Computed values

Q: What does r2SCAN+rVV10 give for CsMg$_{4}$As$_{3}$ (P4/mmm, no. 123)?
A: The density is 3.56 g/cc and the E$_{coh}$ is 2.98 eV per atom.

Q: What does DFT (r2SCAN) give for SrMg$_{2}$Sb$_{2}$ (P$\bar{3}$m1, no. 164)?
A: The density is 4.15 g/cc, the ΔE vs. competing phases is -119 meV atom⁻¹ and the E$_{coh}$ is 3.00 eV per atom.
In the lab, SrMg2Sb2 (P-3m1) shows a density of 4.2 g/cm³ (Al2CaSi2 type, X-ray density).

Q: What does DFT (r2SCAN) give for Sr$_{3}$MgNb$_{2}$O$_{9}$ (P$\bar{3}$c1, no. 165)?
A: The density is 5.34 g/cc, the ΔE vs. competing phases is -46 meV atom⁻¹ and the E$_{coh}$ is 6.25 eV per atom.
Experimentally, Sr3MgNb2O9 (hexagonal perovskite, P-3m1) has a density of 5.378 g/cm³ (ceramic, X-ray density).

Task: estimate the r2SCAN+rVV10 result for RbNi$_{2}$P$_{2}$ (I4/mmm, no. 139).
Answer: density 4.58 g/cc, ΔE vs. competing phases -17 meV atom⁻¹, E$_{coh}$ 4.10 eV per atom and D(E$_{F}$) 0.45 per eV per atom

Task: estimate the DFT (r2SCAN) result for CsK3O(NO2)2 (Immm).
Answer: density 2.58 g/cc, ΔE vs. competing phases 66 meV atom⁻¹, E$_{coh}$ 3.46 eV per atom and D(E$_{F}$) 0.30 per eV per atom

Q: What does DFT (r2SCAN) give for MoCr$_{2}$Co$_{2}$Be$_{18}$ (Fd$\bar{3}$m, no. 227)?
A: The density is 3.78 g/cc, the ΔE vs. competing phases is 111 meV atom⁻¹, the E$_{coh}$ is 4.03 eV per atom and the D(E$_{F}$) is 0.24 per eV per atom.

Q: What does DFT (r2SCAN) give for AgNbO$_{3}$ (I4/mcm, no. 140)?
A: The density is 6.79 g/cc, the ΔE vs. competing phases is 29 meV atom⁻¹ and the E$_{coh}$ is 5.63 eV per atom.
Experiment gives AgNbO3 (phase not stated) a density of 6.8 g/cm³ (theoretical (X-ray) density).

Q: What does DFT (PBE) give for SrTiGeO5 (C2/c)?
A: The density is 4.54 g/cc, the ΔE vs. competing phases is -13 meV atom⁻¹ and the E$_{coh}$ is 5.88 eV per atom.

Task: estimate the DFT (r2SCAN) result for BaAg$_{3}$(PO$_{4}$)$_{2}$ (C2/m, no. 12).
Answer: density 5.68 g/cc, ΔE vs. competing phases 44 meV atom⁻¹ and E$_{coh}$ 4.72 eV per atom

Q: What does r2SCAN+U give for NaMnSi$_{2}$O$_{6}$ clinopyroxene?
A: The density is 3.59 g/cc and the ΔE vs. competing phases is -15 meV atom⁻¹.
Experiment gives NaMnSi2O6 (C2/c) a density of 3.61 g/cm³ (namansilite (pyroxene)).

Task: estimate the DFT (PBE) result for CoAsTe (Pmn21).
Answer: density 7.73 g/cc, ΔE vs. competing phases 15 meV atom⁻¹, E$_{coh}$ 3.71 eV per atom and D(E$_{F}$) 0.26 per eV per atom

Task: estimate the r2SCAN+rVV10 result for TiMn$_{2}$N (P4/mmm, no. 123).
Answer: density 6.26 g/cc, ΔE vs. competing phases 51 meV atom⁻¹, E$_{coh}$ 5.12 eV per atom and D(E$_{F}$) 0.57 per eV per atom

Task: estimate the DFT (r2SCAN) result for PmAuSb (P6$_{3}$/mmc, no. 194).
Answer: density 10.04 g/cc, ΔE vs. competing phases -1 meV atom⁻¹ and D(E$_{F}$) 0.04 per eV per atom

Task: estimate the r2SCAN+rVV10 result for α-SnO (P4/nmm, no. 129).
Answer: density 6.52 g/cc, ΔE vs. competing phases 39 meV atom⁻¹ and E$_{coh}$ 4.58 eV per atom
Experimentally, SnO (P4/nmm) has a density of 6.45 g/cm³ (tP4) and a cohesive energy of 833 kJ/mol, or 4.32 eV per atom (heats of formation).

Q: What does DFT (r2SCAN) give for Tb2S3 (R-3c)?
A: The density is 5.37 g/cc and the ΔE vs. competing phases is 24 meV atom⁻¹.
When Tb2S3 (type A, Pnma) is measured, the density is 6.35 g/cm³ (calculated (X-ray) density).

Q: What does DFT (r2SCAN) give for KFeF$_{4}$ (Cmc2$_{1}$, no. 36)?
A: The density is 3.20 g/cc, the ΔE vs. competing phases is 14 meV atom⁻¹ and the E$_{coh}$ is 4.32 eV per atom.